Computed values

DD-PBE0 on HSE06 geometries predicts that the complex formed by a lithium dopant on a gallium site and a silicon dopant on a gallium site (Li_Ga–Si_Ga) in β-gallium sesquioxide (C2/m) (charge 0, spin 1/2, on the Ga site with 4 O at a mean 1.84 Å and the Ga site with 4 O at a mean 1.84 Å, about C1 symmetry, nucleus: O with 2 Ga at 1.89 to 2.01 Å and 1 Li at 1.99 Å, with the most spin) has an isotropic ¹⁷O hyperfine coupling a of -59.4 MHz, an axial ¹⁷O hyperfine coupling b (A∥ = a + 2b) of -129 MHz, a quadrupole coupling eQVzz/h of ¹⁷O of -12.8 MHz and a net spin on the atom (in its Voronoi cell) of 0.847 electrons. r2SCAN on HSE06 geometries predicts that the complex formed by a nitrogen dopant on an oxygen site and interstitial copper (N_O–Cu_i) in monoclinic hafnium(IV) oxide (P2_1/c) (charge -1, spin 1/2, on the O site with 4 Hf at a mean 2.20 Å, about C1 symmetry, nucleus: O with 4 Hf at 2.06 to 2.34 Å and 1 Cu at 2.24 Å, 2.24 Å from the atom with the most spin) (remark: this charge is never the stable one) has a quadrupole coupling eQVzz/h of ¹⁷O of 1.22 MHz and a net spin on the atom (in its Voronoi cell) of 0.070 electrons. r2SCAN with semicore states gives an O atom (bonded to 2 In and 2 Zn at 1.93 to 2.35 Å) in indium zinc oxide (amorphous, 1 In per 2 Zn) (non-defective cell, melt-quench realization 4) (remark: such values missed their lab check; a learned potential made the glass) a quadrupole coupling C_Q of ¹⁷O of 1.93 MHz. HISS gives the complex formed by a boron dopant on a carbon site and a carbon monovacancy (B_C–V_C) in 4H-carborundum (C(k) and C(k) sites, total magnetization 1 μ_B (q = 0) and 0 μ_B (q = -1)) (remark: such values missed their lab check) a relaxation energy (charge 0, from the geometry of charge -1) of 0.78 eV, a Huang Rhys factor (charge 0, from the geometry of charge -1) of 19, an effective phonon energy (charge 0, along the 0/-1 configuration coordinate) of 39 meV, a relaxation energy (charge -1, from the geometry of charge 0) of 0.77 eV, a Huang Rhys factor (charge -1, from the geometry of charge 0) of 17 and an effective phonon energy (charge -1, along the 0/-1 configuration coordinate) of 42 meV. r2SCAN with semicore states gives an O atom (bonded to 2 In, 1 Ga and 1 Zn at 1.92 to 2.22 Å) in a-InGaZnO (In:Ga:Zn = 3:1:1) (non-defective cell, melt-quench realization 8) (remark: such values missed their lab check; a learned potential made the glass) a quadrupole coupling C_Q of ¹⁷O of 3.06 MHz. HSE06 ΔSCF on r2SCAN geometries gives an In atom (neighbours O at 2.08, 2.08, 2.09 and 2.15 Å; nearest metal Zn at 3.27 Å; 1.75 Å from the defect) at an O vacancy (charge +2; the missing O was bonded to 4 In; nearest metals In at 1.7 Å, In at 2.5 Å, In at 2.7 Å, In at 2.7 Å and Zn at 3.5 Å) in amorphous In-Zn oxide (In:Zn = 1:1) (remark: not checked against measurements; a learned potential made the glass; the structure isn't a minimum in HSE06; without the cell's charged background, about 0.2 eV higher per unit of positive charge) a core-level In 3d binding-energy shift (relative to its element's mean in the defect-free film) of 0.55 eV. PBEsol gives Y:HfO2 in the antipolar Pbca phase with 12.5% cation-site substitution and compensating vacancies on 3.12% of the O sublattice, dopants filling adjacent polar-phase (010) cation planes in turn (supercell of Hf28Y4O62, σ_ij = 0 for all components) a shortest edge of the pseudocubic cell of 5.058 Å, a middle edge of the pseudocubic cell of 5.101 Å and a longest edge of the pseudocubic cell of 5.220 Å. r2SCAN ΔSCF on r2SCAN+rVV10 geometries gives a C atom (in C3H9Si; bonded to 3 H and Si; one of 3 alike) of the adsorbed product of the step SiMe3(NMe2) → SiMe3* + NMe2* on bare Cu(110) (coverage 0.93 per nm²) (remark: not checked against measurements; the product may have lower forms) a core-level C 1s binding-energy shift (relative to C bonded to 3 H and Si in gaseous SiMe3(NMe2), after adding the adsorbate-free surface's work function) of -1.45 eV, an initial-state part of the C 1s shift (relative to C bonded to 3 H and Si in gaseous SiMe3(NMe2), after adding the adsorbate-free surface's work function) of 0.72 eV and a final-state (screening) part of the C 1s shift (relative to C bonded to 3 H and Si in gaseous SiMe3(NMe2), after adding the adsorbate-free surface's work function) of -2.17 eV. DD-r2SCAN predicts that Pb on Zn's site in zinc-blende ZnS (F-43m) (net spin 1 μB at charge +1 and 0 μB at charge 0) (remark: from an extrapolated curve; such barriers missed their lab check, and real ones can be far lower) has a classical capture barrier from the configuration-coordinate curves (electron capture at charge +1) of 2.00 eV. HSE06 predicts that a Si vacancy near the Si2N2O/Si(001) interface (3.5 Å into the Si from interface 2, Si coordination 4) (remark: one site in one model; shallow levels aren't counted; a nearby site is lower; a lower state of another sort isn't counted; includes a wider rearrangement of the stack; the carrier is trapped on other atoms nearby; its rebonding leaves an atom further out short of a bond) has a stable charge with the Fermi level at the VBM of Si of 1 e and a stable charge with the Fermi level at the CBM of Si of -2 e. ωB97M-V/SMD//B3LYP-D4 gives the cleavage of the Ge–Si bond by aqueous HF2⁻ in the GeH2(SiH3)-SiH3 cluster model of SiGe (direct reaction in 1 M etchant without forming an adduct, 6 extra explicit solvent waters) (remark: this method missed its lab check; ωB97M-V's barriers for Ge and SiGe are far above those from measured etch rates) a Gibbs energy barrier at 25 °C (largest rise from the reactants or any minimum reached first) of 161.5 kJ/mol, a log10 of the Eyring rate per bond in s⁻¹ (25 °C, 1 mol/L of etchant) of -15.5 and a log10 of the second-order Eyring rate constant per bond in L mol⁻¹ s⁻¹ (25 °C, dilute limit) of -15.5. harmonic transition-state theory on rev-vdW-DF2 gives the reaction SiI3OCH(CH3)2* → SiI2OCH(CH3)2* + I* on Si/Ti-terminated C54-TiSi2(131) (axes a < b < c) (remark: this method missed its lab check on barriers; an adsorbate has partly split; it probably has a faster way to split) a log10 of the forward rate constant in s⁻¹ (200 °C) of 12.0, a log10 of the forward rate constant in s⁻¹ (300 °C) of 12.0 and a log10 of the forward rate constant in s⁻¹ (400 °C) of 12.0. ωB97X-D3(BJ) predicts that the gas-phase silylation MoHCp(CO)3 + Si2H6 → Mo(SiH3)Cp(CO)3 + SiH4 has a Mo-Si distance (new bond in the first product) of 2.54 Å, a Mo-Si Mayer bond order (new bond in the first product) of 0.81, a Hirshfeld charge on the Mo in the first product of 0.29 e, a Si-H distance (new bond in the second product) of 1.48 Å, a Si-H Mayer bond order (new bond in the second product) of 0.96 and a Hirshfeld charge on the Si in the second product of 0.29 e. HSE06 on r2SCAN geometries predicts that a Zn atom (bonded to 5 O; 3.38 Å from the defect) at an O vacancy holding one H (charge -1; as H on metal; the missing O was bonded to 1 In, 1 Ga and 2 Zn; nearest metals Ga at 1.7 Å, Zn at 1.9 Å, In at 2.1 Å, Zn at 2.2 Å and Zn at 3.4 Å) in amorphous InGaZnO4 (cooled at 270 K/ps) (remark: such values missed their lab check; a learned potential made the glass; metals trap two of the electrons, and in HSE06 such forms are almost never as stable as charge +1; the sign means little, as η is near 1) has a quadrupole coupling C_Q of ⁶⁷Zn of -17.2 MHz. r2SCAN+rVV10 predicts that a shorted Hf0.5Zr0.5O2-based FeCAP (Pca21 phase, (001) orientation) with CoSi2(001) electrodes terminated by silicon (8 cation planes thick, ordered alloy, fluorite-type CoSi2 strained to fit the film, abrupt single-domain model, polarization counted from cubic fluorite, with 1/2 N added for each outermost cation at its top interface, polarized toward the top interface, at the interface that the polarization points toward) (remark: not checked against measurements; the electrode is strained by up to 5.1%; the film reconstructed here) has an areal density of contacts from the film's Zr to the electrode's Si of 15.1 per nm², a shortest length of contacts from the film's Zr to the electrode's Si of 2.86 Å, a mean length of contacts from the film's Zr to the electrode's Si of 3.17 Å, an areal density of contacts from the film's Hf to the electrode's Si of 11.4 per nm², a shortest length of contacts from the film's Hf to the electrode's Si of 3.27 Å and a mean length of contacts from the film's Hf to the electrode's Si of 3.32 Å. optB88-vdW//rev-vdW-DF2 gives N2H4* → NH2NH* + H* on EtCp-precovered Ir(211) (1.6 EtCp/nm²) (slab cell with a surface area of 1.82 nm²) (remark: the same calculation in rev-vdW-DF2 missed its lab check on clean surfaces' barriers; the clean surface's cell may differ in width) an energy of the transition state less that on the clean surface, both relative to the gas of 0.33 eV. r2SCAN on HSE06 geometries predicts that an iridium dopant on a zirconium site (Ir_Zr) in baddeleyite (zirconium(IV) oxide) (charge -2, spin 1/2, about C1 symmetry, nucleus: O with 1 Ir at 1.93 Å and 2 Zr at 2.03 to 2.14 Å, 1.93 Å from the atom with the most spin) (remark: this charge is never the stable one; in a test radical the isotropic part was over 25% off the all-electron value) has an isotropic ¹⁷O hyperfine coupling a of -11.6 MHz and an axial ¹⁷O hyperfine coupling b (A∥ = a + 2b) of -16.9 MHz. r2SCAN+rVV10 predicts that the band of the Si-O stretch of OH bonded to Si (mixed with the bend of OH bonded to Si; motion of the slab's own bonds; the lower in wavenumber of 2 such; 2 modes per cell) at the reacting site before the step B-O-H* + HfCl4 → B-O-HfCl3* + HCl (earlier: BCl3 binds at O-H and loses Cl as HCl, then H2O replaces the grafted group's Cl with OH, releasing HCl (twice)) on α-cristobalite SiO2(101) with 4.9 single silanols per nm² (1.6 nm² cell) (remark: not checked against measurements) has an infrared intensity (per cell, field normal to the surface) of 130 km/mol. harmonic transition-state theory on optB88-vdW//rev-vdW-DF2 gives the reaction CoCp(CO)2* → Co(CO)2* + (Cp)* on Si-terminated CoSi2(111) precovered with 6.1 Co per nm² (slab cell with a surface area of 1.49 nm²) (remark: the same calculation in rev-vdW-DF2 missed its lab check on clean surfaces' barriers; may be too fast, as any rise to the separated fragments isn't counted; DFT didn't follow the whole path) a log10 of the reaction probability per collision from the gas (300 °C) of 0.0. r2SCAN gives Mn at the Sc site of the Σ11 (113) symmetric tilt grain boundary about [1-10] in L1₂ Al3Sc (number of solute atoms per unit GB area = 0.9 nm⁻²) (remark: not checked against measurements) a segregation energy from the same sort of site in bulk Al3Sc (negative if bound) (most stable site) of -0.65 eV. LAK on r2SCAN geometries gives an O atom (bonded to 2 In and 2 Ga at 1.88 to 2.45 Å) in indium gallium oxide (amorphous, 2 In per 1 Ga) (non-defective cell, melt-quench realization 7) (remark: such values missed their lab check; a learned potential made the glass) a quadrupole coupling C_Q of ¹⁷O of -2.01 MHz. HSE06 on r2SCAN geometries gives an O atom (bonded to 1 In and 2 Ga; 1.81 Å from the defect) at an O vacancy (charge 0; the missing O was bonded to 1 In and 2 Ga; nearest metals Ga at 1.4 Å, In at 1.9 Å, Ga at 2.2 Å, In at 3.6 Å and Ga at 3.7 Å) in indium gallium oxide (amorphous, 1 In per 1 Ga) (remark: such values missed their lab check; a learned potential made the glass) a quadrupole coupling C_Q of ¹⁷O of 5.16 MHz. r2SCAN+rVV10 predicts that NH2 on fluorinated wurtzite ZnO(0001) (5.6 bridging F/nm²) (undissociated, 0.92 molecules/nm²) (remark: the gap nearly closes, so it's sensitive to the cell and method; the slab has an unscreened polarization field) has a deformation energy of the surface of 0.99 eV, a deformation energy of the adsorbate of 0.01 eV, an interaction energy of the deformed adsorbate and surface of -2.12 eV, a nonlocal dispersion term of the adsorption energy of -0.14 eV, a zero-point energy change on adsorption of 0.18 eV and a highest harmonic wavenumber of the adsorbate of 3499 cm-1. PBE0-D3(BJ) on r2SCAN+rVV10 geometries gives the reaction Sn-O + H2O → Sn-OH + H-O of one molecule with one Sn-O bond in amorphous SnO2 (mean over 3 typical bonds) (remark: the same calculation in r2SCAN+rVV10 missed its lab check on reaction energies; a learned potential made the glass; the search is unsure in glasses with a metal; many such bonds gave no path; at some sites the attacked bond doesn't fully break; at some sites it includes a lasting rearrangement of the glass) a reaction energy (from the free gas and the empty glass, negative if favourable) of 0.70 eV.